Computed values

Formula; Space group; Theory; Electronic density of states near the Fermi level (within about 0.4 eV) [states/eV per atom]
niobium titanium tin sulfide NbTi2SnS8; C2; v2-sregTM; 0.342